Q: What does PET-MAD-S 1.6 (machine-learned potential) give for HfZrTi2Te8 (P2/m) (remark: doubtful: it includes the strain energy of another functional's geometry)?
A: The formation energy is -0.9 eV per atom.

Task: estimate the PBEsol result for CaLa2TiO6 (P2_1/c) (-1.5% uniaxial strain along [010]).
Answer: lattice constant a 5.673 Å, lattice constant b 5.765 Å, lattice constant c 9.863 Å, density 5.774 g/cm³, mean distance to the nearest neighbour 2.076 Å and shortest distance from La to its first shell of neighbours 2.361 Å

Task: estimate the r2SCAN result for GaB2N2P (P3m1).
Answer: elastic constant C13 80.53 GPa, elastic constant C33 546.6 GPa, elastic constant C44 139.2 GPa, Poisson's ratio (Hill average) 0.270, Vickers hardness (empirical estimate) 17.44 GPa and longitudinal speed of sound in a polycrystal 9.280 km/s

Q: What does PET-OMAD-S+D3(BJ) (machine-learned potential) give for Sr2BiTaO6 (Pmm2) (at 2 GPa)?
A: The volume is 16 Å³ per atom.

Task: estimate the PBE0 result for Sc5In2N7 (C2/m) (C2/m order with 38% unlike pairs).
Answer: calculated smallest direct gap 3.016 eV

Q: What does r2SCAN give for Co2P (Fm-3m) (+2.25% biaxial strain in the (001) plane) (remark: without LO-TO splitting)?
A: The highest zone-center phonon is 392 cm⁻¹.

Q: What does PBEsol give for Cu3S2Se (P-6m2)?
A: The volume is 17 Å³ per atom.

Q: What does PET-MAD-S 1.6 (machine-learned potential) give for YPt2SnP (P4/nmm) (remark: without LO-TO splitting)?
A: The highest zone-center phonon is 302 cm⁻¹.

Q: What does PBE give for a two-dimensional (2D) nanosheet of ScNbSe2Te2?
A: The density of states within about 0.2 eV of the Fermi level is 0.359 states/eV per atom.

Q: What does SevenNet-l3i5 (machine-learned potential) give for PdCuIn (P3m1) (remark: without LO-TO splitting)?
A: The highest zone-center phonon is 176 cm⁻¹.

Task: estimate the PBEsol result for LiScN2I2 (P2_1/c).
Answer: mean distance from the I site to its 3 nearest neighbours 2.911 Å

Q: What does GFN1-xTB (tight binding) give for SnSi5C6 (P3m1)?
A: The elastic constant C13 is 82.63 GPa, the elastic constant C33 is 424.7 GPa and the elastic constant C44 is 96.80 GPa.